DFT results

vanadium nitride (VN) (Fm-3m, no. 225), shear plane (001), shear direction [110], remaining stresses zero; r2SCAN (remark: in r2SCAN the structure is unstable, or nearly so, even before it's strained; run without spin, though a magnetic state lies lower at the highest stress); smallest vanadium–nitrogen separation at maximum stress between atoms that were neighbours at zero strain: 2.02 angstrom; longest V-N distance at maximum stress among pairs that are neighbours in the undeformed lattice: 2.29 angstrom